DFT results

## Cs2MnPdF6 in Fm-3m
r2SCAN results
theoretical density: 5.42 g/cm^3
cohesive energy: 3.93 eV per atom

## orthorhombic KCaCl3
r2SCAN results
theoretical density: 2.16 g/cm^3
formation energy with respect to competing phases: -32 meV per atom
cohesive energy: 3.94 eV per atom
expt.: density = 2.155 g/cm³ (chlorocalcite, calculated from unit cell, X-ray)

## NbMoF6 in P4/mmm, no. 123
r²SCAN+U results
theoretical density: 3.58 g/cm^3
total DOS at the Fermi energy: 0.162 per eV per atom

## Ca(O2)2 in I4/mcm, no. 140
r2SCAN results
theoretical density: 2.68 g/cm^3
formation energy with respect to competing phases: 107 meV per atom
cohesive energy: 3.89 eV per atom

## La2Ni3Rh in R-3m, no. 166
r2SCAN results
theoretical density: 9.16 g/cm^3
cohesive energy: 4.95 eV per atom
total DOS at the Fermi energy: 0.67 per eV per atom

## CsTl2BiBr6 in P2_1, no. 4
r²SCAN+rVV10 results
theoretical density: 5.53 g/cm^3
cohesive energy: 2.83 eV per atom

## LiAlTe2 in Pna2_1, no. 33
r2SCAN results
theoretical density: 3.96 g/cm^3
formation energy with respect to competing phases: -54 meV per atom
cohesive energy: 3.28 eV per atom

## YMoC2 in Pnma
PBE results
theoretical density: 6.65 g/cm^3
formation energy with respect to competing phases: 55 meV per atom
cohesive energy: 6.83 eV per atom
total DOS at the Fermi energy: 0.38 per eV per atom

## InIrS in Pmn2_1, no. 31
r2SCAN results
theoretical density: 10.15 g/cm^3
formation energy with respect to competing phases: 74 meV per atom
cohesive energy: 4.56 eV per atom

## BaTl4SnPo4 in R-3m
r²SCAN+rVV10 results
theoretical density: 8.25 g/cm^3
formation energy with respect to competing phases: 62 meV per atom
cohesive energy: 2.99 eV per atom

## β-Li3N in P6_3/mmc, no. 194
r²SCAN+rVV10 results
theoretical density: 1.73 g/cm^3
formation energy with respect to competing phases: -246 meV per atom
cohesive energy: 2.88 eV per atom
expt.: Li3N (hexagonal, P6/mmm): density = 1.27 g/cm³ (298 K)

## PrBi2O4Br in P4/mmm, no. 123
r²SCAN+rVV10 results
theoretical density: 8.09 g/cm^3
formation energy with respect to competing phases: -75 meV per atom

## Ag2VF6 in P-1, no. 2
r²SCAN+U results
theoretical density: 5.10 g/cm^3
formation energy with respect to competing phases: -30 meV per atom

## TiOsP2 in P21/m
r²SCAN+rVV10 results
theoretical density: 8.49 g/cm^3
formation energy with respect to competing phases: 162 meV per atom
cohesive energy: 5.90 eV per atom
total DOS at the Fermi energy: 0.29 per eV per atom

## Na3Mn2OsO6 in Fddd, no. 70
r2SCAN results
theoretical density: 5.82 g/cm^3
formation energy with respect to competing phases: 125 meV per atom
cohesive energy: 4.62 eV per atom

## RbCr2O4 in P21/m
PBE results
theoretical density: 4.20 g/cm^3
formation energy with respect to competing phases: 25 meV per atom
cohesive energy: 5.01 eV per atom
total DOS at the Fermi energy: 0.78 per eV per atom

## ScMgCu4Si4 in P4/mmm, no. 123, NM calculation
r2SCAN results
theoretical density: 4.93 g/cm^3
cohesive energy: 4.30 eV per atom
total DOS at the Fermi energy: 0.25 per eV per atom

## LiPrPtSn in Pnnm
r2SCAN results
theoretical density: 8.55 g/cm^3
formation energy with respect to competing phases: 93 meV per atom
total DOS at the Fermi energy: 0.31 per eV per atom

## Ba3As2 in P4/mbm, no. 127
PBE results
theoretical density: 5.14 g/cm^3
formation energy with respect to competing phases: 112 meV per atom
cohesive energy: 3.31 eV per atom
total DOS at the Fermi energy: 0.23 per eV per atom
expt.: Ba3As2 (phase not stated): density = 4.1 g/cm³ (288 K)

## Cs14Cu11O13 in P1, no. 1
r2SCAN results
theoretical density: 4.52 g/cm^3
formation energy with respect to competing phases: 36 meV per atom
cohesive energy: 3.41 eV per atom

## SrPdO2 in Cmcm
r2SCAN results
theoretical density: 6.18 g/cm^3
formation energy with respect to competing phases: 106 meV per atom
cohesive energy: 4.68 eV per atom

## CsHgCl in P6_3/mmc, no. 194
r2SCAN results
theoretical density: 5.54 g/cm^3
formation energy with respect to competing phases: 89 meV per atom
cohesive energy: 2.22 eV per atom

## Zn(IO3)2 in P2_1, no. 4
r²SCAN+D4 results
theoretical density: 5.30 g/cm^3
expt.: Zn(IO3)2 (phase not stated): density = 5.063 g/cm³ (278 K)

## SbPO2F6 in P-1, no. 2
r²SCAN+D4 results
theoretical density: 3.55 g/cm^3
formation energy with respect to competing phases: -26 meV per atom

## SrCaCuH6 in P4/nmm, no. 129
r2SCAN results
theoretical density: 3.46 g/cm^3
formation energy with respect to competing phases: 107 meV per atom
cohesive energy: 2.77 eV per atom
total DOS at the Fermi energy: 0.31 per eV per atom

## NaSb(BO3)2 in R-3
r2SCAN results
theoretical density: 4.08 g/cm^3
formation energy with respect to competing phases: -26 meV per atom
cohesive energy: 5.51 eV per atom

## ordered K0.5Na0.5ZnSb in P-3m1, no. 164
r2SCAN results
theoretical density: 4.25 g/cm^3
formation energy with respect to competing phases: -2 meV per atom
cohesive energy: 2.13 eV per atom

## Na2LaAuO3 in P4/mmm
r2SCAN results
theoretical density: 6.53 g/cm^3
formation energy with respect to competing phases: 15 meV per atom
cohesive energy: 4.61 eV per atom

## YPt4Al in Cmmm, no. 65
r2SCAN results
theoretical density: 14.15 g/cm^3
formation energy with respect to competing phases: 42 meV per atom
cohesive energy: 6.14 eV per atom
total DOS at the Fermi energy: 0.30 per eV per atom

## Zr4MnN2 in I4/mmm
r2SCAN results
theoretical density: 6.71 g/cm^3
cohesive energy: 6.20 eV per atom
total DOS at the Fermi energy: 0.599 per eV per atom

## NpGe2 in C2/c
r2SCAN results
theoretical density: 9.60 g/cm^3
formation energy with respect to competing phases: 47 meV per atom
cohesive energy: 4.50 eV per atom
total DOS at the Fermi energy: 0.40 per eV per atom

## Ba3FeOsO7 in Amm2, no. 38
r²SCAN+U results
theoretical density: 6.08 g/cm^3
formation energy with respect to competing phases: 159 meV per atom